Calculated properties

Task: estimate the r2SCAN+rVV10 result for BiGeS₄ (P2₁2₁2, #18).
Answer: calculated direct gap E_g^dir 1.99 eV

Task: estimate the r2SCAN+rVV10 result for BaGa₂GeTe₅ (P1̄, #2).
Answer: calculated direct gap E_g^dir 0.34 eV

Q: What does r2SCAN+U+rVV10 give for Cs₃MoF₈ (I4̄2m, #121)?
A: The calculated direct gap E_g^dir is 3.28 eV.

Task: estimate the DFT (r2SCAN) result for AgSc(TeO₃)₂ (P3̄, #147).
Answer: calculated direct gap E_g^dir 3.24 eV

Task: estimate the DFT (r2SCAN) result for RuSi2O6 (P-31m).
Answer: calculated direct gap E_g^dir 0.25 eV

Task: estimate the hybrid DFT (HSE06) result for NaRuO₃ (R3̄, #148).
Answer: calculated direct gap E_g^dir 2.38 eV

Q: What does hybrid DFT (HSE06) give for ordered Ba₀.₅Sr₀.₅I₂ (P2₁/m, #11)?
A: The calculated direct gap E_g^dir is 4.32 eV.

Q: What does r2SCAN+rVV10 give for Zn₂SnO₃(CO₃) (P1̄, #2)?
A: The calculated direct gap E_g^dir is 1.89 eV.

Task: estimate the hybrid DFT (HSE06) result for CaCuAs (P6₃/mmc, #194).
Answer: calculated direct gap E_g^dir 1.21 eV

Task: estimate the r2SCAN+rVV10 result for ZnGa₂SiS₆ (Pna2₁, #33).
Answer: calculated direct gap E_g^dir 3.22 eV

Task: estimate the hybrid DFT (HSE06) result for BaSr₂Tc₃O₉ (I4/mmm, #139).
Answer: calculated direct gap E_g^dir 2.88 eV, mass density 6.62 g/cm³ and decomposition energy ΔE_d (compound minus competing phases) 9 meV atom⁻¹

Q: What does hybrid DFT (HSE06) give for bismuth selenide (Bi₂Se₃) (Fddd, #70)?
A: The calculated direct gap E_g^dir is 1.07 eV.
In experiments on Bi2Se3 (tetradymite, R-3m), the band gap is 0.27 eV (298 K).

Q: What does r2SCAN+rVV10 give for Cs8Rb4TiPb5Sn3S4 (P1)?
A: The calculated direct gap E_g^dir is 1.07 eV.

Q: What does r2SCAN+rVV10 give for ZnBeTe2 (P-4m2)?
A: The calculated direct gap E_g^dir is 1.78 eV.

Task: estimate the hybrid DFT (HSE06) result for K₃Mg₃Co₅Ir₄O₂₄ (P312, #149).
Answer: calculated direct gap E_g^dir 1.25 eV

Q: What does r2SCAN+rVV10 give for Cd₃SeS₂ (Cc, #9)?
A: The calculated direct gap E_g^dir is 1.32 eV.

Task: estimate the r2SCAN+rVV10 result for SrAgScTe₃ (Cmcm, #63).
Answer: calculated direct gap E_g^dir 0.84 eV

Q: What does hybrid DFT (HSE06) give for Zr₂PNO₅F₆ (I4₁md, #109)?
A: The calculated direct gap E_g^dir is 2.85 eV and the calculated band-gap energy (incl. SOC) is 2.84 eV.

Q: What does r2SCANh give for MgVO₂ (I4₁/amd, #141)?
A: The calculated direct gap E_g^dir is 3.62 eV and the mass density is 4.64 g/cm³.

Task: estimate the r2SCANh result for SrCaGe₂O₆ (Pmn2₁, #31).
Answer: calculated direct gap E_g^dir 2.96 eV, calculated band-gap energy (incl. SOC) 2.96 eV, mass density 5.78 g/cm³ and decomposition energy ΔE_d (compound minus competing phases) 89 meV atom⁻¹

Q: What does hybrid DFT (HSE06) give for Ba2Fe3O7 (Cmc21)?
A: The calculated direct gap E_g^dir is 2.58 eV.

Q: What does hybrid DFT (HSE06) give for CaLaThB₃N₆ (P1̄, #2)?
A: The calculated direct gap E_g^dir is 3.42 eV.

Task: estimate the hybrid DFT (HSE06) result for Ag2CuVTe4 (P-42m).
Answer: calculated direct gap E_g^dir 1.23 eV and calculated band-gap energy (incl. SOC) 1.03 eV

Q: What does hybrid DFT (HSE06) give for spinel tricobalt tetraselenide (Fd3̄m, #227)?
A: The calculated direct gap E_g^dir is 1.81 eV.